Mn3 Nb2 Ru1 [P63/mmc] by r2SCAN -> logarithmic volume derivative of the magnetic moment 1.44, bulk modulus 157 GPa
VH2 [I4/mmm] by r2SCAN -> logarithmic volume derivative of the magnetic moment 1.51, bulk modulus 123 GPa
Co1 F6 Ni1 Zn1 [P-31c] by r2SCAN+U -> logarithmic volume derivative of the magnetic moment 0.03, bulk modulus 111 GPa
Mn3 O24 P6 Sb2 V1 [R3] by r2SCAN+U -> logarithmic volume derivative of the magnetic moment 0.16, bulk modulus 42.8 GPa
Ag2 In1 Y8 [C2/m] by r2SCAN -> logarithmic volume derivative of the magnetic moment 0.70, bulk modulus 52.3 GPa
B1 Fe1 N1 O1 [P4/nmm] by r2SCAN -> logarithmic volume derivative of the magnetic moment 1.78, bulk modulus 224 GPa
Ba3 Bi1 Ga1 [C2/m] by r2SCAN+rVV10 -> logarithmic volume derivative of the magnetic moment 0.79, bulk modulus 19.7 GPa
CrTiSe4 [P2/m] by r2SCAN+rVV10 -> logarithmic volume derivative of the magnetic moment 0.33, bulk modulus 37.4 GPa
Co4 Hf5 Pd1 [P4/mmm] by r2SCAN -> logarithmic volume derivative of the magnetic moment 1.56, bulk modulus 152 GPa
Al3 Ba1 Fe1 [Pm-3m] by r2SCAN -> logarithmic volume derivative of the magnetic moment 3.81, bulk modulus 55.5 GPa
ZrCoRhZn [F-43m] by r2SCAN -> logarithmic volume derivative of the magnetic moment 3.37, bulk modulus 155 GPa
Pd1 Ti3 Zn2 [Pmmm] by r2SCAN -> logarithmic volume derivative of the magnetic moment 1.01, bulk modulus 128 GPa